Computed values

crystal & symmetry & method & result \\
\hline
CaYZn10 & Pmmm & r²SCAN & shear elastic modulus 53.9 GPa; elastic modulus 133 GPa; transverse contraction ratio 0.23; ρ 6.46 g/cm³; bulk modulus 81.4 GPa; AU 0.14 \\
Sc6C2PS3 & C2/m & r²SCAN & bulk modulus B0 119 GPa \\
SrNiIn5 & P4/mmm & r²SCAN & imaginary part of the interband dielectric function at 3 eV 9.9; imaginary part of the interband dielectric function at 5 eV 4.3 \\
La2AlSb4 & P-4m2 & r2SCAN+rVV10 & ωp 4.12 eV; square root of the mean-square Fermi velocity 8.41 ×10⁵ m/s; product of resistivity and mean free path 28.2 ×10⁻¹⁶ Ω m²; plasma frequency along the direction where it is lowest 1.29 eV; ħω_p (max) 4.97 eV; electrical resistivity times electron mean free path (ρ·λ) for transport along the best axis 19.9 ×10⁻¹⁶ Ω m² \\
RbSnIO6 & P6_322 & r²SCAN & mean atoms-in-molecules (AIM) charge on Rb 0.92 e; mean atoms-in-molecules (AIM) charge on Sn 2.57 e; mean atoms-in-molecules (AIM) charge on I 3.59 e; mean atoms-in-molecules (AIM) charge on O -1.18 e \\
EuCu & Pnma & r²SCAN & bulk modulus B0 38 GPa \\
Mg2AlB6 & Pbam & r²SCAN & imaginary part of the interband dielectric function at 0.5 eV 20; imaginary part of the interband dielectric function at 0.75 eV 32; imaginary part of the interband dielectric function at 1 eV 19; imaginary part of the interband dielectric function at 1.25 eV 13; imaginary part of the interband dielectric function at 1.5 eV 13; imaginary part of the interband dielectric function at 2 eV 8.9 \\
CsRbGeO2Se & C2/m & r2SCAN+rVV10 & shortest Ge–O distance 1.72 Å; shortest Ge–Se distance 2.30 Å; shortest Rb–O distance 2.81 Å; shortest Cs–O distance 3.07 Å \\
Sn(SCN)2 & P-1 & r2SCAN+rVV10 & enthalpy of formation 0.12 eV atom⁻¹ \\
Y5Bi4As & I4/mmm & HSE & bandgap calculated with spin–orbit coupling (SOC) 0.00 eV \\
Ta5Mn6Al & Immm & r²SCAN & enthalpy of formation -0.12 eV atom⁻¹ \\
NiPtCuSn & Pmmm & r²SCAN & ⟨V_Bader⟩(Ni) 11.8 Å³; ⟨V_Bader⟩(Pt) 18.9 Å³; ⟨V_Bader⟩(Cu) 11.3 Å³; ⟨V_Bader⟩(Sn) 15.1 Å³ \\
Rh2InGa & P4/mmm & r²SCAN & reflectance at a wavelength of 450 nm 49 %; reflectance at a wavelength of 550 nm 45 %; reflectance at a wavelength of 633 nm 48 %; reflectance at a wavelength of 650 nm 50 % \\
V4InC3 & P63/mmc & r²SCAN & calculated band gap 0.00 eV \\
CsK3ZnSb2 & P6_3/mmc & r2SCAN+rVV10 & electron DOS mass mde 0.43 mₑ; effective conduction band density of states (300 K) 7.2e+18 cm^-3; gap to the next-higher conduction band 0.38 eV; effective hole mass 1.5 mₑ; mdh* 4.0 mₑ; valence-band effective DOS at room temperature 2e+20 cm^-3 \\
SrCu2SiS4 & I222 & r2SCAN+SOC & SOC-induced valence-band spin splitting 0.00 meV; valence-band spin-splitting coefficient α 0.06 eV Å; SOC-induced conduction-band spin splitting 0.00 meV \\
HgBr2 & Cmc2_1 & r2SCAN+rVV10 & ⟨V_Bader⟩(Hg) 23.1 Å³; ⟨V_Bader⟩(Br) 35.4 Å³ \\
CoMn2S4 & Fd-3m & r²SCAN & per-atom electron population of the occupied Co(3d) states 7.5; Co 3d-band center vs. EF (occupied states) -2.66 eV; per-atom electron population of the occupied Mn(3d) states 5.3; Mn 3d-band center vs. EF (occupied states) -3.45 eV; per-atom electron population of the occupied S(3p) states 4.8; S 3p-band center vs. EF (occupied states) -3.78 eV \\
Sr2Zn3In4Al & P-4m2 & r²SCAN & bulk resistivity times mean free path along the axis where the product is largest 26.1 ×10⁻¹⁶ Ω m² \\
La3CoAg2 & Cmmm & r²SCAN & ωp 2.92 eV; square root of the mean-square Fermi velocity 3.41 ×10⁵ m/s; product of resistivity and mean free path 21.0 ×10⁻¹⁶ Ω m²; plasma frequency along the direction where it is lowest 2.86 eV; ħω_p (max) 3.03 eV; electrical resistivity times electron mean free path (ρ·λ) for transport along the best axis 19.5 ×10⁻¹⁶ Ω m² \\
Au4GeP10 & R3m & r²SCAN & bulk modulus B0 92 GPa \\
Cs2Ni3S4 & Fmmm & r²SCAN & a-axis hole effective mass 2.0 mₑ; mh* along b 2.1 mₑ \\
Fe8Ni2Ge & C2/m & r²SCAN & net magnetization 2.10 μB/atom \\
Y2RhAuC & P4/mmm & r²SCAN & calculated band gap 0.00 eV \\